{"formula": "alpha-Al2O3", "sg": "R-3c", "case": "interstitial Al, charge 0, spin 1/2, about C3 symmetry, nucleus: O with 3 Al at 1.75 to 1.80 Å, 2.94 Å from the atom with the most spin, mean of 3 alike", "xc": "DFT-HSE06", "remark": "the state is in doubt", "principal component of A(¹⁷O) with the smallest absolute value [MHz]": -34.7, "oxygen-17 hyperfine interaction tensor eigenvalue with the middle absolute value [MHz]": -35.1, "largest-magnitude principal value of the ¹⁷O hyperfine tensor [MHz]": -56.2, "core spin-polarisation contribution to A_iso(¹⁷O) [MHz]": 4.98}
{"formula": "low-density amorphous InGaZnO₄ (5.24 g/cm³)", "case": "O atom (bonded to 3 In and 1 Zn; 4.00 Å from the defect) at interstitial H (charge -1; as a hydroxyl; nearest metals In at 2.6 Å, In at 2.6 Å, Ga at 2.7 Å, Ga at 2.8 Å and In at 2.8 Å)", "xc": "DFT-r2SCAN", "remark": "not checked against measurements; a learned potential made the glass; metals trap two of the electrons, and in HSE06 such forms are almost never as stable as charge +1; without the cell's charged background, about 0.2 eV higher per unit of positive charge; with the core hole its sign may differ", "O 1s BE shift (initial state only) vs. mean O BE of the defect-free film [eV]": 0.33, "ΔEB(O 1s, initial state) with respect to the same site in the defect-free cell [eV]": -0.13}
{"formula": "inward hopping of O at the Rh (111) facet", "case": "the most weakly bound atom of an adsorbed layer of 10.6 O atoms/nm² (6 per cell), with the others left on the surface, from its most stable site on the surface to that up to 2.15 Å deep", "xc": "RPBE + harmonic transition-state theory on rescaled rev-vdW-DF2 geometries and vibrations", "remark": "not checked against measurements; the saddle leads to a state with a displaced host atom", "log₁₀ rate constant (s⁻¹) at 200 °C": -8.8, "log₁₀ rate constant (s⁻¹) at 300 °C": -5.0, "log₁₀ rate constant (s⁻¹) at 400 °C": -2.3}
{"formula": "glassy phosphosilicate network of composition Si₃₂P₄O₇₄ with 0.125 P atoms per Si", "case": "one CH4 molecule, at one cell's bottleneck, centred 2.08 Å from the nearest atom of the undisturbed glass, closest contact H to O 2.08 Å, at the transition state", "xc": "r2SCAN+rVV10", "remark": "the glass is a bond-switching model", "guest harm. vib. freq. (7th highest, glass fixed) [cm^-1]": 1350, "guest harm. vib. freq. (8th highest, glass fixed) [cm^-1]": 1340, "guest harm. vib. freq. (9th highest, glass fixed) [cm^-1]": 1340, "guest harm. vib. freq. (10th highest, glass fixed) [cm^-1]": 510, "guest harm. vib. freq. (11th highest, glass fixed) [cm^-1]": 430, "guest harm. vib. freq. (12th highest, glass fixed) [cm^-1]": 340}
{"formula": "Σ37 (743)[-111] symmetric tilt grain boundary in diamond-cubic Si", "xc": "DFT-r2SCAN", "remark": "may depend on the cell's size", "shortest Si–Si interatomic distance [Å]": 2.27}
{"formula": "H_i point defect near the interface of a-HfO₂ on a-SiO₂", "case": "4.0 Å into the amorphous HfO2 from interface 2, bonded to 1 O at charge +1, bonded to 3 Hf at charge -1, Fermi level at the VBM of amorphous HfO2, against H2 molecules", "xc": "DFT-r2SCAN", "remark": "one site in one model; not checked against measurements", "ΔHf (q = +1) [eV]": -2.49}
{"formula": "pristine ruthenium (0001) substrate", "case": "Si atom (bonded to 3 Ru of the surface) of the adsorbed product of the step SiH2Cl* → SiH2* + Cl* (earlier: SiH2Cl2 dissociates at its bond to Cl), coverage 0.99 per nm²", "xc": "PBEsol ΔSCF on r2SCAN+rVV10 geometries", "remark": "its lab check passed, but had no case like this; two H had left the Si atom beforehand, which the equation doesn't show; the product may have lower forms", "BE(Si 2p3/2) relative to the Fermi edge with single-line experimental calibration [eV]": 98.65}
{"formula": "neutral As atom interacting with a neutral Ir atom in vacuum", "case": "lowest electronic state found, the interaction energy over the bare nuclei's repulsion", "xc": "scalar-relativistic r2SCAN", "remark": "not checked against measurements", "screening function φ(0.8 Å)": 0.0113, "screening function φ(0.9 Å)": 0.00778}